{"formula": "Fr2KFeF6", "sg": "Fm-3m", "case": "Ag on the K site, 1 in 4", "xc": "r2SCAN", "calculated largest spacing between adjacent energy levels near the Fermi level [eV]": 2.103, "calculated HOMO-LUMO gap [eV]": 2.103}
{"formula": "Ga3Al2BAs6", "sg": "P3m1", "case": "neutral As vacancy (site 2 of 6), 48-atom cell", "xc": "HSE06", "cell spin magnetic moment [μ_B]": 1, "largest local magnetic moment (spin contribution) [μ_B]": 0.055}
{"formula": "InGa3Te2Se2", "sg": "R3m", "case": "Cd on the Ga site (next to 1 Ga and 3 Se), 1 in 12", "xc": "HSE06+D3(BJ)", "calculated largest spacing between adjacent energy levels near the Fermi level [eV]": 0.450, "calculated HOMO-LUMO gap [eV]": 0.000}
{"formula": "MnFe2Ge", "sg": "F-43m", "xc": "PBEsol", "elastic stiffness constant C12 [GPa]": 193.3, "elastic stiffness constant C44 [GPa]": 153.0, "largest local magnetic moment (spin contribution) [μ_B]": 2.345, "Poisson's ratio (Hill)": 0.307, "longitudinal sound speed in the polycrystalline material [km/s]": 6.408, "speed of sound (shear waves, polycrystal) [km/s]": 3.384}